First-principles data

monoclinic zirconium dioxide in P2₁/c, C–C complex (CO–CO), charge +1, spin 1/2, on the O site with 3 Zr at a mean 2.09 Å and the O site with 3 Zr at a mean 2.09 Å, about C1 symmetry, nucleus: Zr with 5 O at 2.09 to 2.20 Å and 2 C at 2.24 to 2.33 Å, 2.33 Å from the atom with the most spin | DD-PBE0 on HSE06 geometries (remark: not checked against measurements) | ⁹¹Zr quadrupole coupling constant C_Q: 32.7 MHz